Calculated properties

According to r2SCAN with HSE06 band edges, Eu on In2AsP(001) (remark: this method failed a lab check: a barrier's change between two contacts on one III–V crystal; this method failed a lab check: a barrier's change between two nitrides or other such compounds on Si or Ge) has an n-type Schottky barrier of -0.66 eV and a p-type Schottky barrier of 1.41 eV.
According to r2SCAN+rVV10, PtSn(10-10) (P6_3/mmc) on an erbium arsenide (100) (Fm-3m) substrate has a work of separation per unit area of 1.18 J/m^2, a shortest film–substrate distance of 2.56 angstrom and a contact potential of 0.44 eV.
According to r2SCAN with HSE06 band edges, HfNi2Si2 on α-Ga2O3(0001) (remark: this method failed its lab check) has an n-type Schottky barrier of 0.08 eV and a p-type Schottky barrier of 4.55 eV.
At the r2SCAN+rVV10 level, bilayer TaNiTe2 shows a normal interface stiffness (K_nn) of 61.9 GPa/nm, an interlayer sliding stiffness of 16.8 GPa/nm and a vertical separation Δz from the lower layer's top atom to the upper layer's bottom atom of 2.697 angstrom.
At the r2SCAN+rVV10 with HSE06 band edges level, an aluminum(111)/tantalum pentoxide (111) stack shows an n-type Schottky barrier of 0.60 eV.
At the r2SCAN+rVV10 with HSE06 band edges level, Pd20Te7(01-12) (R-3) on an yttrium scandate (001) (Pnma) substrate (remark: this method failed a lab check: a barrier's change between two metals on one substrate) shows an n-type Schottky barrier of 3.79 eV and a p-type Schottky barrier of 2.51 eV.
According to r2SCAN with HSE06 band edges, V5Si3 on Si(110), with segregated Ga (remark: this method failed its lab check) has an n-type Schottky barrier of 0.62 eV and a p-type Schottky barrier of 0.50 eV.
According to r2SCAN+rVV10 with HSE06 band edges, Fm-3m Ag(111) on P41212 TeO2(101) (remark: this method failed a lab check: a barrier's change between two metals on one substrate) has an n-type Schottky barrier of 1.25 eV and a p-type Schottky barrier of 2.87 eV.